First-principles data

A neutral Ga-site vacancy in 3C-GaP (cell size N$_{atoms}$ = 32) was studied in DFT-PBEsol, where its mean outward relaxation of the nearest neighbours around the defect equals -0.151 angstrom and its largest host-atom relaxation distance equals 0.151 angstrom.